First-principles data

Calculations on intermetallic Co$_{2}$NiCu [R3m] with EAM (force field) yield a C$_{44}$ of 57.74 GPa, a ν (Hill average) of 0.314, an aggregate compressional wave velocity V$_{P}$ of 5.302 km/s, a polycrystalline shear wave velocity of 2.763 km/s and a Θ$_{D}$ (elastic) of 411.0 K.
With SevenNet-0 (machine-learned potential), we obtain for SrPdP (strontium palladium phosphide) [P$\bar{6}$m2] a C$_{44}$ of 15.36 GPa, a ν (Hill average) of 0.376, an aggregate compressional wave velocity V$_{P}$ of 4.212 km/s, a polycrystalline shear wave velocity of 1.877 km/s and a Θ$_{D}$ (elastic) of 224.1 K.
With MACE-MPA-0 (machine-learned potential), we obtain for Zr$_{2}$Ti$_{2}$CrN$_{5}$ (zirconium titanium chromium nitride) [I4/mmm] a C$_{44}$ of 89.80 GPa, a ν (Hill average) of 0.297, an aggregate compressional wave velocity V$_{P}$ of 8.105 km/s, a polycrystalline shear wave velocity of 4.359 km/s and a Θ$_{D}$ (elastic) of 657.4 K.
Calculations on intermetallic Sr$_{2}$MgNiIn$_{6}$ [P$\bar{3}$m1] with SevenNet-0 (machine-learned potential) yield a C$_{44}$ of 11.00 GPa, a ν (Hill average) of 0.367, an aggregate compressional wave velocity V$_{P}$ of 3.026 km/s, a polycrystalline shear wave velocity of 1.387 km/s and a Θ$_{D}$ (elastic) of 156.2 K.
Calculations on intermetallic MoRu$_{2}$Ni$_{2}$ [I4mm] with SevenNet-0 (machine-learned potential) yield a C$_{44}$ of 85.47 GPa, a ν (Hill average) of 0.431, an aggregate compressional wave velocity V$_{P}$ of 5.718 km/s, a polycrystalline shear wave velocity of 1.985 km/s and a Θ$_{D}$ (elastic) of 285.1 K.
Calculations on intermetallic Y$_{2}$Au$_{2}$Pb [P4$_{2}$/mnm] with GGA-PBEsol yield a C$_{44}$ of 41.05 GPa, a ν (Hill average) of 0.319, an aggregate compressional wave velocity V$_{P}$ of 3.435 km/s, a polycrystalline shear wave velocity of 1.771 km/s and a Θ$_{D}$ (elastic) of 207.1 K.
Calculations on ordered CdS$_{0.5}$Se$_{0.5}$ [I$\bar{4}$2d] with HSE yield a C$_{44}$ of 25.55 GPa, a ν (Hill average) of 0.357, an aggregate compressional wave velocity V$_{P}$ of 3.915 km/s, a polycrystalline shear wave velocity of 1.846 km/s and a Θ$_{D}$ (elastic) of 205.6 K.
With PET-OMAD-S (machine-learned potential), we obtain for intermetallic Y$_{4}$PtIn$_{3}$ [P4/mmm] a C$_{44}$ of 44.73 GPa, a ν (Hill average) of 0.327, an aggregate compressional wave velocity V$_{P}$ of 3.639 km/s, a polycrystalline shear wave velocity of 1.845 km/s and a Θ$_{D}$ (elastic) of 212.7 K.
With MACE-MPA-0 (machine-learned potential), we obtain for LuCuO$_{2}$ (lutetium copper oxide) [R$\bar{3}$m] a C$_{44}$ of 21.40 GPa and a ν (Hill average) of 0.352.
Calculations on Fe$_{3}$Ge$_{2}$ (iron germanide) [R$\bar{3}$m] with MACE-MPA-0 (machine-learned potential) yield a C$_{44}$ of 50.43 GPa, a ν (Hill average) of 0.265, an aggregate compressional wave velocity V$_{P}$ of 4.974 km/s, a polycrystalline shear wave velocity of 2.812 km/s and a Θ$_{D}$ (elastic) of 390.4 K.
With PET-OMat-S (machine-learned potential), we obtain for intermetallic MgSc$_{4}$PtCu$_{2}$ [R$\bar{3}$m] a C$_{44}$ of 25.11 GPa, a ν (Hill average) of 0.325, an aggregate compressional wave velocity V$_{P}$ of 4.564 km/s, a polycrystalline shear wave velocity of 2.322 km/s and a Θ$_{D}$ (elastic) of 291.7 K.
With GGA-PBEsol, we obtain for ordered Hg$_{0.75}$Zn$_{0.25}$Se [I$\bar{4}$2m] a C$_{44}$ of 24.84 GPa, a ν (Hill average) of 0.359, an aggregate compressional wave velocity V$_{P}$ of 3.208 km/s, a polycrystalline shear wave velocity of 1.503 km/s and a Θ$_{D}$ (elastic) of 167.5 K.
Calculations on Zr4CoPt [I422] with EAM (force field) yield a C$_{44}$ of 45.42 GPa, a ν (Hill average) of 0.405, an aggregate compressional wave velocity V$_{P}$ of 4.374 km/s, a polycrystalline shear wave velocity of 1.752 km/s and a Θ$_{D}$ (elastic) of 219.2 K.
Calculations on intermetallic Ru$_{3}$Rh$_{3}$Co [R3m] with MACE-MPA-0 (machine-learned potential) yield a C$_{44}$ of 140.5 GPa, a ν (Hill average) of 0.259, an aggregate compressional wave velocity V$_{P}$ of 6.568 km/s, a polycrystalline shear wave velocity of 3.744 km/s and a Θ$_{D}$ (elastic) of 516.6 K.
With GGA-PBEsol, we obtain for PtZnIn [F-43m] a C$_{44}$ of 18.16 GPa, a ν (Hill average) of 0.430, an aggregate compressional wave velocity V$_{P}$ of 3.560 km/s, a polycrystalline shear wave velocity of 1.251 km/s and a Θ$_{D}$ (elastic) of 157.7 K.
Calculations on Zn$_{3}$Tl$_{2}$Se$_{6}$ (zinc thallium selenide) [R3] with PET-OMat-S+D3(BJ) (machine-learned potential) yield a C$_{44}$ of 14.32 GPa, a highest phonon frequency at q = 0 for the cell used in the calculation of 231.8 cm^-1, a ν (Hill average) of 0.292, an aggregate compressional wave velocity V$_{P}$ of 3.224 km/s, a polycrystalline shear wave velocity of 1.746 km/s and a Θ$_{D}$ (elastic) of 196.4 K.